[PBE] SmRu2SiP in P4/mmm, no. 123, spin-restricted (remark: 4f levels left out): calculated band gap = 0.00 eV
[r2SCAN+rVV10] Eu2VO4 in I4/mmm, no. 139: density = 7.82 g/cm³, energy above competing phases = -29 meV/atom, cohesive energy = 6.22 eV/atom, states at Fermi level = 1.05 per eV per atom
[r2SCAN] Li11Pt5 in Pm-3m: density = 8.24 g/cm³, energy above competing phases = 65 meV/atom, cohesive energy = 3.32 eV/atom, states at Fermi level = 0.24 per eV per atom
[HSE06] Pb2InF7 in Cm, no. 8: calculated least direct gap = 5.59 eV
[PBE] YBiSe3 in P2_1/m, no. 11: net magnetic moment = 0.00 μB per atom
[PBE] B19 WIr: bulk modulus = 335 GPa
[r2SCAN+U] Co2Nb4O13 in C2/m, no. 12: volume = 12.6 Å³ per atom
[r2SCAN] NbVNi in R-3m, no. 166: volume = 13.9 Å³ per atom